Computed values

| Compound | Symmetry | Theory | Sunlight absorbed by an opaque piece [%] | Daylight through a 10 nm film [%] | Width of hyperbolic range [eV] | Mean interband ε2 from 800 to 2500 nm |
|---|---|---|---|---|---|---|
| AuCuBa2Sb2 | No. 187 | r2SCAN+rVV10 | 59 | 26 | 0.00 | 4.9 |